DFT results

We ran PBEsol on B$_{4}$PAsSb$_{2}$ [Pmm2] and found that its G$_{VRH}$ is 106.6 GPa, its Hill Young's modulus E$_{H}$ is 249.3 GPa, its isotropic Poisson ratio (VRH) is 0.170, its empirical-model Hv is 16.09 GPa and its longitudinal wave velocity of the polycrystalline aggregate is 7.031 km s⁻¹.
We ran PET-OMAD-S (machine-learned potential) on NbMo2Ir [Ama2] and found that its G$_{VRH}$ is 96.95 GPa, its Hill Young's modulus E$_{H}$ is 258.1 GPa, its isotropic Poisson ratio (VRH) is 0.331, its longitudinal wave velocity of the polycrystalline aggregate is 5.501 km s⁻¹, its isotropic aggregate V$_{S}$ is 2.763 km s⁻¹ and its θ$_{D}$^el is 369.3 K.